PBEsol gives Ag<sub>2</sub>CaTe<sub>2</sub> (P-3m1) a bulk modulus of 50 GPa.
PET-OMAD-S (machine-learned potential) gives NbRu<sub>2</sub>V<sub>3</sub> (P4/mmm) a bulk modulus of 217 GPa.
PET-MAD-S 1.6+D3(BJ) (machine-learned potential) gives As4Se4Br3Cl (Cm) a bulk modulus of 26 GPa.
PBEsol predicts that AlHfLiPt (F-43m) has a bulk modulus of 146 GPa.
PET-OMat-S (machine-learned potential) predicts that HgTe<sub>5</sub>Zn<sub>4</sub> (R3m) has a bulk modulus of 40 GPa.
rev-vdW-DF2 predicts that GaAl3AsSb3 (Amm2) has a bulk modulus of 51 GPa.
LDA predicts that PbSSeSn (Cm) has a bulk modulus of 39 GPa.
SevenNet-0 (machine-learned potential) gives AuCu<sub>4</sub>In (F-43m) a bulk modulus of 122 GPa.
PBEsol gives CdLi<sub>2</sub>MgN<sub>2</sub> (R3m) a bulk modulus of 99 GPa.
MACE-MPA-0 (machine-learned potential) predicts that O<sub>8</sub>Ta<sub>2</sub>TiV (Imm2) has a bulk modulus of 181 GPa.
PBEsol gives Cs<sub>4</sub>HgP<sub>2</sub> (R-3m) a bulk modulus of 14 GPa.
PBEsol predicts that zinc fluorotitanate (ZnTiF<sub>6</sub>) (Fm-3m) has a bulk modulus of 93 GPa.
HSE12s predicts that MgSi<sub>2</sub>SrZn (I-4m2) has a bulk modulus of 61 GPa.
PBEsol predicts that AlGaN<sub>2</sub> (Pmn2<sub>1</sub>) has a bulk modulus of 196 GPa.
PBEsol predicts that AlLa<sub>2</sub>Sn (Amm2) has a bulk modulus of 55 GPa.
PBEsol gives MoNb<sub>3</sub>Ti<sub>2</sub> (Amm2) a bulk modulus of 166 GPa.